DFT results

Ba4IrO6 (R-3c) / r²SCAN / V/N 17.4 Å^3/atom
GeSi2N4 (Cc, #9) / r²SCAN / theoretical band gap 4.36 eV
Pd5GaBr2 (I4/mmm, #139) / r²SCAN / density 8.13 g/cm3 / decomposition energy ΔEd (compound minus competing phases) 50 meV/atom / cohesive energy 3.61 eV atom⁻¹ / N(EF) 0.43 per eV per atom
Pd2SnS6 (P-3m1, #164) / HSE / theoretical band gap 1.12 eV
BeAl2GeN4 (Pmn2_1, #31) / DD-RSH-CAM with spin-orbit coupling / theoretical Eg^dir − Eg (DD-RSH-CAM) 0.00 eV
EuTa2WS6 (Amm2, #38), temperature: 300 / Boltzmann equation in the hybrid HSE06 (remark: without scattering by spins) / average lattice thermal conductivity at room temperature from the Boltzmann transport equation (HSE06) 8.46 W/m-K / phonon thermal conductivity κph in the direction where it is lowest, from the Boltzmann equation with HSE06 at room temperature 2.01 W/m-K / max-to-min anisotropy ratio of the phonon thermal conductivity at room temperature from HSE06 BTE calculations 6.21
ordered AcMg0.5Cd1.5Al2 (P-4m2, #115) / GGA-PBEsol / density 6.47 g/cm3 / decomposition energy ΔEd (compound minus competing phases) -9 meV/atom / N(EF) 0.29 per eV per atom
SrAuSb (P6_3/mmc, #194) / r²SCAN / density 7.96 g/cm3 / decomposition energy ΔEd (compound minus competing phases) -132 meV/atom / cohesive energy 3.61 eV atom⁻¹ / N(EF) 0.03 per eV per atom
KTaWO6 (P3, #143) / r2SCANh, of the electrons alone, at long wavelengths / double refraction 0.400 / RI 1.829
La14Ti12O45 (P1, #1) / r2SCANh / magnetic moment 0.00 μB/atom
In2GeTe (I-42d) / HSE06+D3 / magnetic moment 0.00 μB/atom
IrPTe (Pmn2_1, #31), temperature: 300 / Boltzmann equation in PET-MAD, on a structure that the potential relaxed and DFT didn't / relative coherence contribution to the lattice thermal conductivity at room temperature (BTE, machine-learned potential) 0.05 % / relative weight of the four-phonon channel in the scattering of phonons that carry heat, from MLIP-based Boltzmann transport at room temperature 3.8 % / mean free path above which phonons carry half of the heat at room temperature (Boltzmann transport, machine-learned potential) 132.5 nm / a-axis lattice thermal conductivity at room temperature (BTE, machine-learned potential) 44.95 W/m-K / κ_lat along the b axis at room temperature from the phonon Boltzmann equation with a machine-learned potential 30.85 W/m-K / κL along c at room temperature (MLIP-BTE) 37.35 W/m-K
Ba2InTaO6 (Fm-3m) / r²SCAN / r2SCAN electronic dielectric constant 4.34
TaVO5 (P4/n, #85), temperature: 300 / Boltzmann equation in PET-MAD, on a structure that the potential relaxed and DFT didn't / average κL at room temperature (MLIP, BTE) 5.92 W/m-K / highest principal lattice thermal conductivity at room temperature from the Peierls–Boltzmann equation with a machine-learned force field 6.23 W/m-K / lattice contribution to the thermal conductivity at room temperature, minimized over direction (Boltzmann equation, ML interatomic potential) 5.29 W/m-K / lattice thermal conductivity anisotropy ratio κ_max/κ_min at room temperature (BTE, machine-learned potential) 1.18 / MLIP-BTE average κ_lat at room temperature with no isotope scattering 5.92 W/m-K / avg. phonon linewidth/frequency (300 K, BTE, ML potential) 2.33 %
CoCr(BO3)2 (R-3), temperature: 300 / r2SCAN+U (remark: without scattering by spins) / lattice thermal conductivity along the most conductive direction at room temperature (BTE, r2SCAN+U) 48.88 W/m-K / κl,avg (300 K, isotopically pure, BTE, r²SCAN+U) 47.51 W/m-K / κph,a (300 K, r2SCAN+U BTE) 48.88 W/m-K / r2SCAN+U phonon thermal conductivity in the b direction at room temperature from the Boltzmann transport equation 48.88 W/m-K / lattice thermal conductivity along the c axis at room temperature (BTE, r2SCAN+U) 42.80 W/m-K
NaLiTlBi (P4/nmm, #129) / r²SCAN / magnetic moment 0.00 μB/atom
Cd2InSbS2 (Imm2, #44) / HSE / V/N 28.6 Å^3/atom
pseudo-scheelite CsReO4, temperature: 300 / Boltzmann equation in r2SCAN / mean relative phonon linewidth at room temperature (r2SCAN) 60.5 %
(11-22)-oriented Hf5Si3B surface (P6_3/mcm, #193) / r²SCAN / surface energy γ 2.14 J/m^2
Ca2Mg2Zn15 (R-3m, #166) / r²SCAN / V/N 16.4 Å^3/atom
cristobalite-type BPO4 / r2SCAN+rVV10 / magnetic moment 0.00 μB/atom
Sr3W2O7 (I4/mmm, #139) / r²SCAN / rigidity modulus 73 GPa / elastic modulus 190 GPa
LaSbSiO6 (P312, #149), temperature: 300 / Boltzmann equation in PET-MAD, on a structure that the potential relaxed and DFT didn't / relative coherence contribution to the lattice thermal conductivity at room temperature (BTE, machine-learned potential) 2.29 % / relative weight of the four-phonon channel in the scattering of phonons that carry heat, from MLIP-based Boltzmann transport at room temperature 4.0 % / mean free path above which phonons carry half of the heat at room temperature (Boltzmann transport, machine-learned potential) 27.4 nm / a-axis lattice thermal conductivity at room temperature (BTE, machine-learned potential) 9.17 W/m-K / κ_lat along the b axis at room temperature from the phonon Boltzmann equation with a machine-learned potential 9.17 W/m-K / κL along c at room temperature (MLIP-BTE) 8.60 W/m-K
(010)-oriented P2S3 surface (P2_1/c, #14) / r2SCAN+rVV10 / surface energy γ 0.14 J/m^2
Ba2Pt5Au (P2/m, #10) / r2SCAN, intrinsic part, bands filled at 300 K / σSH (r2SCAN) 413 ħ/e S/cm / σSH (r2SCAN, spin ∥ spin current) 739 ħ/e S/cm
Pt2ThSe4 (C2/m, #12) / r2SCAN+rVV10 / theoretical Eg (direct) 0.71 eV
SnSbAs (P4/nmm, #129) / r2SCAN+rVV10 / ratio of the two largest principal plasma energies (smaller/larger) 0.71 / solar absorptance of a flat surface 16 % / luminous transmittance in daylight (10 nm film) 12 % / localized surface plasmon resonance quality factor −ε1/ε2 at 633 nm 1.29 / reflectance R at λ = 633 nm 82 % / polarised reflectance contrast ΔR at 633 nm 7 points
Ca2LaTi3N6 (Pmmn, #59) / r²SCAN / density 4.60 g/cm3 / decomposition energy ΔEd (compound minus competing phases) 11 meV/atom / cohesive energy 5.90 eV atom⁻¹ / N(EF) 0.16 per eV per atom
BaCr2O4 (Pmmn, #59) / r2SCAN+U / density 5.37 g/cm3 / decomposition energy ΔEd (compound minus competing phases) -64 meV/atom; vs experiment: BaCr2O4 (orthorhombic): density = 4.9 g/cm³
(101)-oriented Mg3W2Mo3N10 surface (Cmcm, #63) / r²SCAN / surface energy γ 1.35 J/m^2
LiMoO2 (P-1, #2) / r2SCAN's bands fitted to HSE06's (with spin-orbit coupling) / SOC-included HSE06 gap of the input bands 1.56 eV
La8CN6 (Fm-3m, #225) / a learned potential, Reuss's bound at 300 K, on a structure that the potential relaxed and DFT didn't / Reuss bulk modulus at room temperature from a machine-learning interatomic potential 101.4 GPa